Calculated properties

| compound | system | method | remark | energy relative to AcBbA BaAcB stacking [meV per unit cell] | interlayer spacing between the facing atomic planes [Å] |
|---|---|---|---|---|---|
| a bilayer of α-In2Se3-type Al2Te3 (fourfold side down) on α-In2Se3-type Al2Te3 (fourfold side up) with its upper layer shifted 7/12 of the cell's long diagonal from AcBbA AcCbA stacking | sites lettered from the bottom, anions in capitals, AcBbA BaAcB is at 1/3 | r2SCAN+rVV10 | not checked against measurements | 7.90 | 3.637 |